Within PET-MAD-S 1.6 (machine-learned potential), tetragonal InGaPAs (P-4m2, tetragonal) (+1.5% (001) biaxial strain, out-of-plane dimension fixed) is found to have an E(ε) − E(0) of 4.714 meV atom⁻¹ and a half-trace of the in-plane stress tensor (compression negative) of 2.018 GPa.